Computed values

Calculations on ZrOSe (space group No. 166) (non-spin-polarized) with r2SCAN+rVV10 yield a ΔH$_{f}$ of -2.63 eV per atom.

Calculations on InGe2 (space group Cmcm) with r²SCAN yield a ΔH$_{f}$ of 0.02 eV per atom.

With r²SCAN, we obtain for Hf2GeO2 (space group P21/m) a ΔH$_{f}$ of -2.45 eV per atom.

With r²SCAN, we obtain for Re$_{2}$Si$_{3}$ (space group No. 139) a ΔH$_{f}$ of -0.33 eV per atom.

Calculations on W$_{9}$C (space group No. 12) with r²SCAN yield a ΔH$_{f}$ of 0.05 eV per atom.

With r²SCAN, we obtain for GaSiBO5 (space group C2/c) a ΔH$_{f}$ of -2.50 eV per atom.

With r2SCAN+rVV10, we obtain for BiOI (space group No. 156) a ΔH$_{f}$ of -0.77 eV per atom.

With r²SCAN, we obtain for Zr2B2N (space group P-6m2) a ΔH$_{f}$ of -1.38 eV per atom.